InSbS₃ (P3m1)
functional: rVV10
remark: without LO-TO splitting
highest Γ-point phonon frequency: 274 cm-1

Co₆Hf₂C (Fm3̄m)
functional: PET-OMat-S (machine-learned potential)
remark: without LO-TO splitting
highest Γ-point phonon frequency: 611 cm-1

GaAuS₂ (P4₂/m)
functional: PET-OMat-S (machine-learned potential)
remark: without LO-TO splitting
highest Γ-point phonon frequency: 374 cm-1

Sn₂CuAuPd₄ (Pmmm), -3% (001) biaxial strain
functional: r2SCAN meta-GGA
remark: without LO-TO splitting
highest Γ-point phonon frequency: 217 cm-1

Cu5Ni7 (P3m1)
functional: PET-OMat-S (machine-learned potential)
remark: without LO-TO splitting
highest Γ-point phonon frequency: 286 cm-1

Sn₇Ir₂Ca (I4/mmm)
functional: DFT (PBEsol)
remark: without LO-TO splitting
highest Γ-point phonon frequency: 184 cm-1

Au₂PSe (R3̄m)
functional: PET-MAD-S 1.6 (machine-learned potential)
remark: without LO-TO splitting
highest Γ-point phonon frequency: 239 cm-1

L12 TiPd3 (Pm-3m), -1.2% biaxial strain in the (111) plane
functional: SevenNet-l3i5 (machine-learned potential)
remark: without LO-TO splitting
highest Γ-point phonon frequency: 227 cm-1

Cu2PbTe3 (Imm2)
functional: DFT (PBEsol)
remark: without LO-TO splitting
highest Γ-point phonon frequency: 186 cm-1

S₇O₆F₃₀ (R3̄)
functional: rVV10
remark: without LO-TO splitting
highest Γ-point phonon frequency: 883 cm-1

Mn₂TiB₄ (Immm)
functional: PET-OMat-S (machine-learned potential)
remark: without LO-TO splitting
highest Γ-point phonon frequency: 817 cm-1

C₂H₂N₂S (Pnma), at 4 GPa
functional: r²SCAN+D3(BJ)
remark: without LO-TO splitting
highest Γ-point phonon frequency: 3521 cm-1

CdTe2O5 (C2/c)
functional: SevenNet-l3i5+D3(BJ) (machine-learned potential)
remark: without LO-TO splitting
highest Γ-point phonon frequency: 750 cm-1

Al₆FeGe₂ (P6̄2m)
functional: HSE06 hybrid DFT
remark: without LO-TO splitting
highest Γ-point phonon frequency: 338 cm-1

C₁₈H₁₀Cl₂As₂O₄ (P2₁/c)
functional: r²SCAN+D3(BJ)
remark: without LO-TO splitting
highest Γ-point phonon frequency: 3423 cm-1

Zr3Pd2PtIn3 (P-62m)
functional: DFT (PBEsol)
remark: without LO-TO splitting
highest Γ-point phonon frequency: 201 cm-1